Crystal, System, Theory, Remark, Result
"amorphous multicomponent oxide with In, Ga and Zn cations in a mole ratio of 2:2:1", "In atom (bonded to 6 O at 2.05 to 2.31 Å), sample 2, generated by quenching, no defect introduced", HSE06 on r²SCAN geometries, "such values missed their lab check, which had only other elements; a learned potential made the glass", QCC C_Q for In-115 192 MHz
underdense amorphous InGaZnO4 of density 5.24 g/cm³, "In atom (bonded to 4 O at 1.99 to 2.14 Å), sample 3, generated by quenching, no defect introduced", LAK on r²SCAN geometries, "such values missed their lab check, which had only other elements; a learned potential made the glass", QCC C_Q for In-115 -291 MHz
amorphous In-Zn oxide (In:Zn = 1:1), "In atom (bonded to 6 O; 3.62 Å from the defect) at interstitial H (charge -1; as H on metal; nearest metals Zn at 1.7 Å, In at 1.9 Å, Zn at 2.5 Å, Zn at 3.2 Å and In at 3.3 Å)", LAK on r²SCAN geometries, "such values missed their lab check, which had only other elements; a learned potential made the glass; usually not the lowest form at this charge", QCC C_Q for In-115 24 MHz
amorphous In-Ga-Zn oxide (In:Ga:Zn = 1:1:4), "In atom (bonded to 5 O; 2.86 Å from the defect) at interstitial H (charge -1; as a hydroxyl; nearest metals Zn at 2.2 Å, Zn at 2.4 Å, Zn at 2.4 Å, Ga at 2.6 Å and In at 2.9 Å)", r²SCAN, "such values missed their lab check, which had only other elements; a learned potential made the glass; it may ionize in a larger cell; metals trap two of the electrons, and in HSE06 such forms are almost never as stable as charge +1", QCC C_Q for In-115 320 MHz; electric-field-gradient (EFG) asymmetry η 0.88
amorphous In-Ga-O with In:Ga = 3:1, "In atom (bonded to 6 O; to 5 O without the defect; 2.54 Å from the defect) at interstitial H (charge -1; as a hydroxyl; nearest metals In at 2.5 Å, In at 2.7 Å, In at 2.7 Å, In at 2.7 Å and In at 2.8 Å)", HSE06 on r²SCAN geometries, "such values missed their lab check, which had only other elements; a learned potential made the glass; it may ionize in a larger cell; metals trap two of the electrons, and in HSE06 such forms are almost never as stable as charge +1", QCC C_Q for In-115 -187 MHz
"amorphous multicomponent oxide with In, Ga and Zn cations in a mole ratio of 1:4:1", "In atom (bonded to 5 O; 3.33 Å from the defect) at interstitial H (charge -1; as H on metal; nearest metals Ga at 1.6 Å, Zn at 2.5 Å, Ga at 2.7 Å, In at 2.9 Å and In at 3.3 Å)", HSE06 on r²SCAN geometries, "such values missed their lab check, which had only other elements; a learned potential made the glass; usually not the lowest form at this charge", QCC C_Q for In-115 221 MHz
amorphous In-Ga-Zn oxide (In:Ga:Zn = 4:2:3), "In atom (bonded to 6 O; 2.91 Å from the defect) at interstitial H (charge +1; as a hydroxyl; nearest metals Zn at 2.3 Å, Zn at 2.4 Å, Zn at 2.8 Å, In at 2.9 Å and Zn at 2.9 Å)", HSE06 on r²SCAN geometries, "such values missed their lab check, which had only other elements; a learned potential made the glass", QCC C_Q for In-115 -274 MHz
"amorphous multicomponent oxide with In, Ga and Zn cations in a mole ratio of 10:1:1", "In atom (bonded to 6 O at 2.17 to 2.29 Å), sample 4, generated by quenching, no defect introduced", HSE06 on r²SCAN geometries, "such values missed their lab check, which had only other elements; a learned potential made the glass", QCC C_Q for In-115 170 MHz
amorphous In-Ga-O with In:Ga = 1:5, "In atom (bonded to 6 O; 3.97 Å from the defect) at an O vacancy (charge 0; the missing O was bonded to 3 Ga; nearest metals Ga at 1.4 Å, Ga at 1.5 Å, Ga at 2.3 Å, Ga at 2.7 Å and Ga at 3.4 Å)", r²SCAN, "such values missed their lab check, which had only other elements; a learned potential made the glass; includes a lasting rearrangement of the glass", QCC C_Q for In-115 -156 MHz; electric-field-gradient (EFG) asymmetry η 0.60
amorphous In-Ga-Zn oxide (In:Ga:Zn = 4:1:1), "In atom (neighbours O at 2.12, 2.12, 2.15, 2.30, 2.33 and 2.42 Å; nearest metal In at 3.18 Å; 2.7 Å from the defect) at interstitial H (charge +1; as a hydroxyl; nearest metals In at 2.6 Å, Zn at 2.6 Å, In at 2.7 Å, In at 2.8 Å and Ga at 3.2 Å)", r²SCAN, "such values missed their lab check, which had only other elements; a learned potential made the glass", QCC C_Q for In-115 -233 MHz; electric-field-gradient (EFG) asymmetry η 0.72
"amorphous multicomponent oxide with In, Ga and Zn cations in a mole ratio of 3:1:1", "In atom (bonded to 5 O; 3.63 Å from the defect) at an O vacancy holding two H (charge +2; as one H on metal and a hydroxyl; the missing O was bonded to 2 In and 2 Zn; nearest metals In at 2.0 Å, Zn at 2.2 Å, In at 2.4 Å, Zn at 2.7 Å and Zn at 3.1 Å)", r²SCAN, "such values missed their lab check, which had only other elements; a learned potential made the glass", QCC C_Q for In-115 -160 MHz; electric-field-gradient (EFG) asymmetry η 0.61
"amorphous multicomponent oxide with In, Ga and Zn cations in a mole ratio of 1:3:6", "In atom (bonded to 5 O; 2.72 Å from the defect) at interstitial H (charge -1; as a hydroxyl; nearest metals Ga at 2.4 Å, Zn at 2.6 Å, In at 2.7 Å, In at 2.7 Å and Zn at 3.0 Å)", HSE06 on r²SCAN geometries, "such values missed their lab check, which had only other elements; a learned potential made the glass; metals trap two of the electrons, and in HSE06 such forms are almost never as stable as charge +1", QCC C_Q for In-115 254 MHz